PBEsol ΔSCF on r²SCAN+rVV10 geometries run on bare CoSi2(111), ending in a Si-Co-Si trilayer, N atom (bonded to 2 C and Ta; N-C 1.46 Å, N-Ta 2.04 Å; one of 3 alike) of intact adsorbed Ta(NMe2)5, coverage 0.91 per nm² (remark: its lab check passed, but had no case like this; at best metastable, as a reacted form is lower; the hole is probably overscreened in this small cell) finished: EB(N 1s) (EF = 0, calibrated to one experimental line) = 398.34 eV
r2SCAN run on the Σ11 (441)/(-2-25)[1-10] asymmetric tilt grain boundary in rock-salt MgO (remark: not checked against measurements) finished: W_sep = 2.44 J m-2
r2SCAN run on gallium mononitride in P6_3mc, ordered substitutional alloy with Sc occupying 1/2 of the Ga sites, wurtzite structure, neutral GaScN2 cell of symmetry P3m1, Sc fills whole (0001) planes, in tension along [0001], other stresses relaxed finished: σ_true at 1% tensile strain = 1.49 GPa, σ_true at 2.5% tensile strain = 3.87 GPa, σ_true at 5% tensile strain = 8.43 GPa, σ_true at 7.5% tensile strain = 13.3 GPa, σ_true at 10% tensile strain = 18.1 GPa, σ_true at 12.5% tensile strain = 22.4 GPa
r²SCAN-D4//ωB97X-D3(BJ) run on the gas-phase dissociation SiOI → SiI + O (remark: not checked against measurements) finished: bond dissociation energy at 0 K = 5.83 eV
CCSD(T)//ωB97X-D3(BJ) run on gaseous Ga(acac), name: (acetylacetonato)gallium (remark: not checked against measurements) finished: VIE = 8.67 eV, adiabatic IE = 7.95 eV, electron affinity E(optimized neutral) − E(optimized anion) = 0.30 eV, anion VDE = 0.58 eV
transition-state theory on optB88-vdW//r²SCAN+rVV10 run on clean TiN(100), reaction [C5H4N]* + MoF6 → F* + [C5H4N]MoF5* at a full inhibitor layer of pyridine (bound by pyridine → C5H4N* + ½ H2; 4.5 per nm²), 1.78 nm² cell, gas at 10 Pa (remark: not checked against measurements; each molecule is taken to wait as the bound ion; from a constrained structure, not a true saddle; its electronic state is in doubt; the adsorbed precursor is ionized, so this holds only at about one per cell; the top may be a constrained point on the way into the layer; with estimated vibrations) finished: log10(k/s⁻¹) from the adsorbed state at 400 °C = -7.5
ωB97M-V/SMD//B3LYP-D4 run on HF2⁻ attack on an YF2(H2O)-OY(OH)2(H2O) cluster representing Y2O3 with Y–O bond rupture in aqueous medium, 3 further explicit waters, etchant at 1 mol/L, a path on which the metal first binds the new group (remark: this method missed its lab check; rough, as its top isn't a saddle; the metal has fewer neighbors than in many solids, so may react far more easily than its film; the metal may hold too few waters; ωB97M-V's barriers on metals are below measured ones; forms with a further bridge, which can be much lower, were left out) finished: largest free energy barrier at 25 °C measured from the reactants or any preceding minimum = 40.2 kJ/mol, base-10 logarithm of the per-bond Eyring rate in s⁻¹ at 25 °C and an etchant concentration of 1 mol L⁻¹ = 5.7
scalar-relativistic PBE0 run on nitrogen–oxygen neutral-atom pair in isolation, lowest electronic state found, relative to the separate atoms (remark: not checked against measurements) finished: interaction energy at a separation of 0.05 Å = 11574.6 eV, interaction energy at a separation of 0.07 Å = 7407.9 eV, interaction energy at a separation of 0.1 Å = 4437.8 eV, interaction energy at a separation of 0.125 Å = 3122.1 eV, interaction energy at a separation of 0.15 Å = 2289.6 eV, interaction energy at a separation of 0.2 Å = 1344.6 eV
LAK + Landauer transport run on P substituting for Al at the Σ5 (210)[001] symmetric tilt grain boundary in L12 Al3Sc, 0.89 solute atoms per nm² (remark: the same calculation in r2SCAN missed its lab check on pure metals' clean boundaries; may not be converged) finished: impurity-induced excess boundary resistance (resistance × area) = 0.16 fΩ m², specific resistance = 1.73 fΩ m², average reflection probability R = 49.8 %, Landauer conductance per unit area = 0.2885 ×10¹⁵ S/m²
PBEsol + Boltzmann transport with a constant mean free path run on Ta2PdSe6 in C2/m, r2SCAN structure, axes b < c < a (remark: not checked against measurements; without dispersion, so weakly bound layers or chains may lie too far apart) finished: transverse orbital magnetoresistance Δρ/ρ at Bλ = 100 T nm (averaged over three axes) = 1.9 %, transverse orbital magnetoresistance Δρ/ρ at Bλ = 1000 T nm (averaged over three axes) = 56 %, orbital Δρ∥/ρ0 averaged over three axes at Bℓ = 100 T·nm = 2.3 %, orbital Δρ∥/ρ0 averaged over three axes at Bℓ = 1000 T·nm = 64 %
transition-state theory with Eckart tunneling on ωB97M-V//ωB97X-D3(BJ) run on gas-phase ligand exchange Mo(CH2CHCH2)Cp(CO)2 + AlH3 → MoH(CH2CHCH2)(CO)2 + AlH2Cp (remark: not checked against measurements; in ωB97M-V at 300 °C it's limited by the products' separation, so only an upper bound) finished: base-10 logarithm of the limiting high-pressure rate constant k∞ in cm³ molecule⁻¹ s⁻¹ at 100 °C = -35.1, base-10 logarithm of the limiting high-pressure rate constant k∞ in cm³ molecule⁻¹ s⁻¹ at 200 °C = -28.9, base-10 logarithm of the limiting high-pressure rate constant k∞ in cm³ molecule⁻¹ s⁻¹ at 300 °C = -24.9, base-10 logarithm of the limiting high-pressure rate constant k∞ in cm³ molecule⁻¹ s⁻¹ at 400 °C = -22.1
rev-vdW-DF2//r²SCAN+rVV10 run on Ni(111) surface carrying 6.4 adsorbed hydrogen atoms per nm², with no termination before adsorption, removal of one surface atom as Ni(g), 0.62 nm² cell (remark: not checked against measurements; an upper bound; its electronic state is in doubt) finished: lowest-energy removal cost among the sites examined, any ligands taken off the surface = 5.99 eV
LAK on r²SCAN geometries run on amorphous In-Ga-Zn oxide (In:Ga:Zn = 2:1:1), Zn atom (bonded to 4 O; 2.72 Å from the defect) at an O vacancy (charge +2; the missing O was bonded to 3 In; nearest metals In at 2.2 Å, In at 2.5 Å, Ga at 2.7 Å, Zn at 2.7 Å and Zn at 2.8 Å) (remark: such values missed their lab check; a learned potential made the glass; includes a lasting rearrangement of the glass) finished: ⁶⁷Zn C_Q = 28.1 MHz
ωB97M-V/SMD//B3LYP-D4 with no outer waters run on aqueous-phase [MoF5(H2O)], octahedral, doublet finished: IAO charge on Mo = 2.16 e, mean IAO charge of the coordinated fluorine atoms = -0.48 e, net IAO charge on the coordinated water molecule = 0.26 e, IAO charge on the most positive H = 0.466 e, Nα − Nβ on Mo = 0.86
r²SCAN with semicore states run on In-Ga-Zn oxide (amorphous, 3:2:1 metal atomic ratio), In atom (bonded to 6 O at 2.13 to 2.29 Å), defect-free, quenched sample 2 (remark: such values missed their lab check, which had only other elements; a learned potential made the glass) finished: ¹¹⁵In quadrupole coupling C_Q (eQV_zz/h) = 147 MHz
PBE0-D3(BJ)//ωB97X-D3(BJ) run on gaseous CF3CH2CHF2, name: 1,1,1,3,3-pentafluoropropane finished: VIE = 12.67 eV
HSE06 on r²SCAN geometries run on In-Ga-Zn oxide (amorphous, 3:1:2 metal atomic ratio), O atom (bonded to 2 In, 1 Ga and 1 Zn; 2.71 Å from the defect) at an O vacancy (charge +2; the missing O was bonded to 2 In and 1 Ga; nearest metals In at 2.2 Å, In at 2.5 Å, Ga at 3.0 Å, Ga at 3.1 Å and In at 3.3 Å) (remark: such values missed their lab check; a learned potential made the glass; includes a lasting rearrangement of the glass) finished: ¹⁷O quadrupole coupling constant (C_Q) = 3.23 MHz
HSE06 ΔSCF on r²SCAN geometries run on alpha-quartz silicon(IV) oxide, lithium–tin defect pair (Li_i–Sn_Si), charge +1, atom: Sn with 4 O at 1.89 to 1.96 Å, part of the defect (remark: such values missed their lab check, which had only other elements) finished: Sn 3d XPS chemical shift vs. Sn on the Si site (q = 0) = 1.25 eV
PBEsol (partly with r²SCAN force constants) + T-matrix and Boltzmann transport run on 3C-carborundum in F-43m, chromium at the carbon position (Cr_C), charge +1, 3 unpaired electrons, Cr relaxed off the site, like an interstitial beside a vacancy, no free-carrier scattering, 1e20 defects/cm³ (remark: the same calculation in r2SCAN missed its lab check on dopants that give free carriers; the defect's scattering is probably a little low; leaves out scattering by the defect's spin or reorientation; may not be converged in the phonon mesh) finished: lattice thermal conductivity κL at 300 K including only the force-constant perturbation of the defect = 155 W m⁻¹ K⁻¹
HSE06-D3//r²SCAN+rVV10 run on HF adsorbed on bare tetragonal SrTiO3(001), TiO2-ended, coverage 0.83 per nm², reacted: split into F (on Ti) and H (on O), 1 F-H bond opened (remark: not checked against measurements; the real surface's reconstruction is left out; other products may be lower) finished: reactive chemisorption energy, gas-phase reference (negative = exothermic) = -1.96 eV
harmonic transition-state theory on RPBE//rev-vdW-DF2 run on reaction Al(CH3)3* → Al(CH3)2* + CH3* on Al-terminated θ-CuAl2(001) precovered with 15.7 Al per nm², 1.46 nm² cell (remark: the surface itself rearranges; an adsorbed state may be short-lived) finished: log10 of the rate constant of the forward reaction in s⁻¹ at 200 °C = 13.0, log10 of the rate constant of the forward reaction in s⁻¹ at 300 °C = 13.1, log10 of the rate constant of the forward reaction in s⁻¹ at 400 °C = 13.1
PBEsol on HSE06 geometries run on beta-trisilicon tetranitride, phosphorus–phosphorus defect pair (P_Si–P_Si), charge +1, spin 1/2, about C1 symmetry (remark: this charge is never the stable one) finished: summed spin population Σρ(N) = 0.44 electrons, summed spin population Σρ(P) = 0.46 electrons, summed spin population Σρ(Si) = 0.10 electrons
PBEsol ΔSCF on HSE06 geometries run on simulation model 2 of a non-crystalline HfO2 layer over non-crystalline SiO2, mean line of the regular O atoms inside the amorphous SiO2 in a stack (remark: one small model of the interface; includes this model's interface dipole) finished: core-level shift (CLS) of O 1s from its mean binding energy at interior sites of the amorphous HfO2 = 1.84 eV
r²SCAN+rVV10 run on Si(111), with one F on each top Si atom, etch step (*Si)3SiF + H2O(g) → (*Si)2SiF(OH) + *SiH (H2O breaking the Si-Si back bond), 1.15 nm² cell finished: Si-O distance at the transition state (a bond that the reaction forms) = 1.75 Å, Si-H distance at the transition state (a bond that the reaction forms) = 1.78 Å, scissile O–H bond length in the transition structure = 1.19 Å, scissile Si–Si bond length in the transition-state geometry = 3.13 Å, transition-state imaginary frequency ν‡ (lower limit) = 945 1/cm